DFT results

According to PET-OMAD-S (machine-learned potential), tetragonal Be₄SeTe₃ (#115) (at 4 GPa) has a wavenumber of the lowest-lying optical phonon at the Brillouin zone centre (negative if imaginary) of 75.93 cm⁻¹, a κl,avg (300 K) of 58.72 W/m·K, a κ_lat ⊥ c at 300 K of 63.60 W/m·K, a κph ∥ c at 300 K of 48.94 W/m·K and a mean κ_lat of the monoisotopic crystal at T = 300 K of 83.08 W/m·K. At the SevenNet-l3i5 (machine-learned potential) level, orthorhombic LaSeCl (#62) shows an enthalpy of formation of -2.23 eV per atom. At the r²SCAN+rVV10 level, trigonal Ti₆O (titanium oxide) (#162) (+1.2% uniaxial strain along [0001]) shows an electronic DOS in a window of about ±0.2 eV centered on the Fermi energy of 0.698 states/eV per atom, a strain energy per atom of 1.759 meV per atom and an axial stress under uniaxial loading (tensile positive) of 2.973 GPa. At the MACE-MPA-0 (machine-learned potential) level, rhombohedral NaDyS₂ (sodium dysprosium sulfide) (#166) shows a wavenumber of the lowest-lying optical phonon at the Brillouin zone centre (negative if imaginary) of 115.8 cm⁻¹. At the HSE06 level, triclinic InFeBr₆ (indium iron bromide) (#2) shows a total magnetic moment per atom of 0.00 Bohr magnetons per atom. According to PBEsol, orthorhombic HfZrCoNi intermetallic (#38) has a K0 of 161 GPa. According to r2SCAN, HfSn2PtS8 (C2/m) (-3% biaxial strain in the (100) plane) has a wavenumber of the lowest-lying optical phonon at the Brillouin zone centre (negative if imaginary) of -45.55 cm⁻¹. At the PBEsol level, hexagonal BaNi₃Zn₂ intermetallic (#191) shows an enthalpy of formation of -0.14 eV per atom. According to r²SCAN+rVV10, orthorhombic CaLaPd intermetallic (#63) has an enthalpy of formation of -0.53 eV per atom. According to r²SCAN+D3(BJ), Au2N2C2SO (Pm) has an enthalpy of formation of 0.10 eV per atom. According to optB88-vdW, AgGaSe2 (P-4m2) (remark: doubtful: it includes the strain energy of another functional's geometry) has an enthalpy of formation of -0.39 eV per atom. In the lab, AgGaSe2 (I-42d) shows a formation enthalpy of -239.4 kJ/mol (298 K, EMF). At the PBEsol level, monoclinic NiWSe₄ (nickel tungsten selenide) (#13) shows a Debye characteristic temperature from elastic data of 260.7 K.